Calculated properties

[DFT-r2SCAN] Ga2Al3P4As in Imm2, (010) surface, 5.8 Å film: electron affinity = 5.03 eV
[DFT-PBEsol] ZrHf5C2N4 in P-3m1: density of states within about 0.4 eV of the Fermi level = 0.255 states/eV per atom
[DFT-r2SCAN] Al3Ga3Y2 in R-3m, neutral Al-on-Ga antisite, supercell size: 32 atoms: density of states within about 0.4 eV of the Fermi level = 0.327 states/eV per atom
[DFT-PBEsol] HfCo2Si2 in I4/mmm, La substitutional on Hf, 1 of 5 replaced: substitution energy = 0.86 eV
[optB88-vdW] AlInHf6 in P4/mmm, Pb substitutional on Al, 1 of 4 replaced: density of states within about 0.4 eV of the Fermi level = 0.877 states/eV per atom
[r²SCAN+D3(BJ)] Zn4SSeTe2 in R3m, Hg substitutional on Zn (next to 3 S and 1 Te), 1 of 16 replaced: substitution energy = 0.91 eV
[TASK] CrTlF6 in R-3: largest spin moment on one atom = 2.999 μB
[r²SCAN+SOC] Y3SnTe2 in C2/m, Bi substituting for Y (site 2 of 2), 1 in 15 (remark: doubtful: it includes the strain energy of another functional's geometry): substitution energy = 2.88 eV